Nb2Ni2Rh (space group P4/mbm) by r2SCAN -> elastic constant (C11) 376 GPa, elastic constant (C12) 156 GPa, elastic constant (C13) 175 GPa, elastic constant (C33) 333 GPa, elastic constant (C44) 99.9 GPa, elastic constant (C66) 126 GPa